Computed values

When CdGa₂SiO₆ (P6̄m2) is calculated with rev-vdW-DF2, the formation energy is -1.64 eV per atom.
When C4H10F4GeS2 (P21/c) (at 6 GPa) is calculated with r²SCAN+D3(BJ) (remark: without LO-TO splitting), the highest phonon wavenumber at q = 0 (without LO–TO splitting) is 3226 cm^-1.
We ran PET-OMAD-S (machine-learned potential) on LiF₂H (R3̄m) ((112̄0) in-plane biaxial strain of +1.5%) and found that its volume is 8.6 Å³/atom.
We ran HSE06 on BaLaPd₂As₂ (P3̄m1) and found that its DOS within ~0.2 eV of E_F is 0.208 states/eV per atom.
When KInAs (C2/m) is calculated with LDA, the calculated smallest valence-to-conduction band gap at the same k-point is 0.500 eV.
When Cs₂KYBr₆ (Fm3̄m) ((001) in-plane biaxial strain of +2.4%) is calculated with r²SCAN (remark: doubtful), the m_e* is 1.43 m0.
When MgCoIrSn (F4̄3m) (with the lattice vectors of MgRuIrSn) is calculated with PBEsol, the DOS within ~0.2 eV of E_F is 0.485 states/eV per atom, the average Fermi velocity is 4.043 10⁵ m/s, the spin polarization near E_F is 43.20 %, the Voigt–Reuss–Hill shear modulus is 41.74 GPa, the Hill Young's modulus E_H is 113.6 GPa and the elastic constant C11 is 152.7 GPa.
We ran r²SCAN on NbRu5PtAl5 (I-4m2) and found that its volume is 13.8 Å³/atom.
When Mg4In3Ge (P4/mmm) is calculated with r²SCAN, the formation energy is -0.12 eV per atom.
When MoRh₃Co₂ (P6̄m2) is calculated with PET-OMat-S (machine-learned potential), the volume is 13.5 Å³/atom.
When Au₂Cu₂O₃ (I4₁/amd) (with the lattice vectors of Ag₂Cu₂O₃) is calculated with r²SCAN (remark: doubtful), the net spin moment is 0.28 Bohr magnetons per atom.
We ran r²SCAN on NaInSbH (P63mc) and found that its formation energy is -0.29 eV per atom.